Computed values

| compound | space group | system | method | remark | result |
|---|---|---|---|---|---|
| monoclinic HfO2 | P21/c | Nb on Hf's site next to a vacancy of Hf, charge -3 | r2SCAN | - | O Bader charge (one atom, 3.3 Å from the defect center) -1.36 e; Hf Bader charge (one atom, 3.3 Å from the defect center) 2.63 e; Bader charge on a single O atom at 3.5 Å from the defect centre, the lower of 2 distinct values there -1.35 e; net Bader charge of one oxygen atom located 3.5 Å from the center of the defect, for the higher-valued of 2 kinds of site there -1.27 e; Hf Bader charge (one atom, 3.6 Å from the defect center) 2.59 e; O Bader charge (one atom, 3.9 Å from the defect center) -1.35 e |
| α-cristobalite SiO$_2$ (101) with silanol number α$_{OH}$ = 4.9 nm⁻² (single silanols) | - | surface O atom (bonded to Si, and to Zn of the adsorbate; 0.3 Å below the adsorbate-free surface's top heavy atom) beside the adsorbed product of the step O-ZnMe* + H → O-Zn(CH2)* + H2 (earlier: ZnMe2 binds at O-H and loses Me as CH4), coverage 0.61 per nm² | r2SCAN on r2SCAN+rVV10 geometries | the product may have lower forms | ground-state QTAIM charge of O -1.47 e; Bader charge of O with the core hole (hole charge included) -0.83 e |
| hydroxylated α-Al$_2$O$_3$ (0001) facet with bridge-bonded OH at a surface concentration of 15.3/nm² | - | O atom (in a molecule with no bond to the surface; bonded to H and C; donating an H bond to O) of intact adsorbed tBuCOOH, coverage 0.73 per nm² | r2SCAN on r2SCAN+rVV10 geometries | - | ground-state QTAIM charge of O -1.28 e; Bader charge of O with the core hole (hole charge included) -0.74 e; number of electrons gained by the adsorbate on core-hole formation from Bader analysis, which overestimates the charge transfer 0.12 |
| hexagonal La$_2$O$_3$ | - | V$_{O}$–Ge$_{La}$ center, charge -1, on the O site with 4 La at 2.37 to 2.45 Å | r2SCAN | - | O Bader charge (one atom, 2.5 Å from the defect center) -1.39 e; La Bader charge (one atom, 2.8 Å from the defect center) 1.99 e; O Bader charge (one atom, 2.8 Å from the defect center) -1.36 e; O Bader charge (one atom, 3.1 Å from the defect center) -1.41 e; La Bader charge (one atom, 3.1 Å from the defect center) 2.05 e; La Bader charge (one atom, 3.2 Å from the defect center) 2.01 e |
| OH- and H-passivated Si(100)-2×1 (one of each per dimer, OH lining one side of the row and H the other) | - | O atom (in a molecule with no bond to the surface; bonded to H and S; donating an H bond to O) of intact adsorbed MeSO3H, coverage 0.85 per nm² | r2SCAN on r2SCAN+rVV10 geometries | the surface is metastable, as it has a lower form; at best metastable, as a reacted form is lower | ground-state QTAIM charge of O -1.33 e; Bader charge of O with the core hole (hole charge included) -0.76 e; number of electrons gained by the adsorbate on core-hole formation from Bader analysis, which overestimates the charge transfer 0.13 |
| hydroxyl-covered β-Ga$_2$O$_3$(010) slab with 5.8 terminal and 5.8 bridging OH per nm² of surface | - | surface O atom (bonded to H and Ga, and to Sn of the adsorbate; donating an H bond to O; 0.5 Å below the adsorbate-free surface's top heavy atom) beside the adsorbed product of the step O-Sn(NMe2)3* + H2O → O-Sn(NMe2)2(OH)* + HNMe2 (earlier: Sn(NMe2)4 binds at O-H and loses NMe2 as HNMe2), coverage 0.73 per nm² | r2SCAN on r2SCAN+rVV10 geometries | the product may have lower forms | ground-state QTAIM charge of O -1.37 e; Bader charge of O with the core hole (hole charge included) -0.86 e |
| monoclinic ZrO2 | P21/c | La on Zr's site next to N on O's site, charge 0, on the O site with 4 Zr at 2.15 to 2.27 Å, atom: O with 2 Zr at 1.99 to 2.10 Å and 1 La at 2.29 Å, 2.3 Å from the defect | r2SCAN | - | O Bader charge q (ground state) -1.29 e; shift in the QTAIM atomic charge of O from its value in the defect-free crystal 0.01 e |
| bare Ta(110) | - | O atom (bonded to 3 Ta of the surface; one of 3 alike) of reacted RuO4 (split into ORu (on Ta) and 3 × O (on Ta)), coverage 0.81 per nm² | r2SCAN on r2SCAN+rVV10 geometries | other products may be lower | ground-state QTAIM charge of O -1.24 e; Bader charge of O with the core hole (hole charge included) -0.82 e; number of electrons gained by the adsorbate on core-hole formation from Bader analysis, which overestimates the charge transfer 0.63; initial-state ΔBE(O 1s) range across like atoms (max − min) 0.21 eV |
| cubic Y2O3 | Ia-3 | Ca on Y's site next to Zr on Y's site, charge 0, on the Y site with 6 O at 2.28 Å and the Y site with 6 O at 2.25 to 2.33 Å | r2SCAN | - | O Bader charge (one atom, 3.8 Å from the defect center) -1.44 e; ⟨q$_{Bader}$⟩ over 2 O atoms at 3.9 Å from the defect centre -1.46 e; ⟨q$_{Bader}$⟩ over 2 Y atoms at 4.6 Å from the defect centre 2.20 e; Y Bader charge (one atom, 5.2 Å from the defect center) 2.20 e |
| MgO | Fm-3m | Al on Mg's site next to B on Mg's site, charge +2 | r2SCAN | - | ⟨q$_{Bader}$⟩ over 2 O atoms at 1.6 Å from the defect centre -1.65 e; O Bader charge (one atom, 1.9 Å from the defect center) -1.66 e; O Bader charge (one atom, 2.5 Å from the defect center) -1.68 e; ⟨q$_{Bader}$⟩ over 3 O atoms at 2.7 Å from the defect centre -1.65 e; O Bader charge (one atom, 2.9 Å from the defect center) -1.68 e; Mg Bader charge (one atom, 3.1 Å from the defect center) 1.68 e |
| zircon-type O$_4$SiZr | - | H$_{i}$–La$_{Zr}$ center, charge 0, atom: O with 1 Si at 1.60 Å, 1 Zr at 2.17 Å and 1 La at 2.30 Å, 2.3 Å from the defect | r2SCAN | - | O Bader charge q (ground state) -1.49 e; shift in the QTAIM atomic charge of O from its value in the defect-free crystal -0.01 e |
| hydroxylated (001) face of anatase-phase TiO$_2$ bearing 4.7 terminal OH groups per square nanometer | - | O atom (in CH3O3S; bonded to S; accepting an H bond from O) of reacted MeSO3H (split into CH3O3S (on Ti) and H (on O)), coverage 0.78 per nm² | r2SCAN on r2SCAN+rVV10 geometries | the real surface's full reconstruction is left out; other products may be lower | ground-state QTAIM charge of O -1.34 e; Bader charge of O with the core hole (hole charge included) -0.75 e; number of electrons gained by the adsorbate on core-hole formation from Bader analysis, which overestimates the charge transfer 0.17 |